First-principles data

Within r2SCAN-D4//ωB97X-D3(BJ), the loss of H⁻ from ScHCl<sub>2</sub> on gas-phase electron attachment to leave neutral ScCl<sub>2</sub> (remark: not checked against measurements) is found to have a thermochemical threshold energy at 0 K of 2.30 eV.

the gas-phase electron-impact dissociative ionization CFClBr<sub>2</sub> + e⁻ → Cl⁺ + CFBr<sub>2</sub> + 2e⁻ was studied in CCSD(T)//ωB97X-D3(BJ), where its thermochemical threshold energy at 0 K equals 16.06 eV.

the gas-phase dissociative electron attachment e⁻ + BCl3(SMe2) → BCl2(SMe2) + Cl⁻ was studied in ωB97M-V//ωB97X-D3(BJ) (remark: not checked against measurements), where its thermochemical threshold energy at 0 K equals 1.24 eV.

the gas-phase ion-pair dissociation e⁻ + SiH<sub>2</sub>(PH<sub>3</sub>) → SiH(PH<sub>3</sub>)⁺ + H⁻ + e⁻ was studied in PBE0-D3(BJ)//ωB97X-D3(BJ) (remark: not checked against measurements), where its thermochemical threshold energy at 0 K equals 9.52 eV.

the gas-phase dissociative ionization e⁻ + EtSH → CH3CHSH⁺ + H + 2 e⁻ (parent molecule: ethanethiol) was studied in B2GP-PLYP-D3(BJ)//ωB97X-D3(BJ) (remark: not checked against measurements), where its thermochemical threshold energy at 0 K equals 10.75 eV.

the gas-phase dissociative electron attachment e⁻ + Mo(NH2)2 → Mo(NH2)⁻ + NH2 was studied in B2GP-PLYP-D3(BJ)//ωB97X-D3(BJ) (remark: not checked against measurements), where its thermochemical threshold energy at 0 K equals 3.15 eV.

Within r2SCAN-D4//ωB97X-D3(BJ), the gas-phase dissociative ionization e⁻ + Mo(iPrCp) → Mo⁺ + iPrCp + 2 e⁻ (remark: not checked against measurements) is found to have a thermochemical threshold energy at 0 K of 9.50 eV.

Within PBE0-D3(BJ)//ωB97X-D3(BJ), the gas-phase dissociative electron attachment e⁻ + 1,2,4,5-C6H2F4 → C6H2F3⁻ (SMILES Fc1[c]cc(F)c(F)c1) + F (parent molecule: 1,2,4,5-tetrafluorobenzene) (remark: not checked against measurements) is found to have a thermochemical threshold energy at 0 K of 3.25 eV.